short-circuited Al(001)/wurtzite Al0.67Sc0.33N(0001)/Al(001) capacitor, 8 cation planes thick, ordered alloy with zigzag chains of the rarer cation, fcc Al strained to fit the film, abrupt single-domain model, at the interface that the polarization points toward
functional: r2SCAN+rVV10
remark: not checked against measurements; an electrode reconstructed
areal number density of aluminum–aluminum contacts between film and electrode: 4.8 per nm²
minimum Al–Al contact distance across the film/electrode interface: 2.76 Å
average Al(film)–Al(electrode) contact distance: 2.81 Å
Sc(film)–Al(electrode) contacts per unit interface area: 8.4 per nm²
smallest interatomic separation between film-side Sc and electrode-side Al: 2.93 Å
average length of interfacial contacts between Sc atoms of the film and Al atoms of the electrode: 3.18 Å